When orthorhombic Fe4Ni (Fmmm, No. 69) is calculated with r2SCAN, the states at the Fermi level is 0.77 per eV per atom.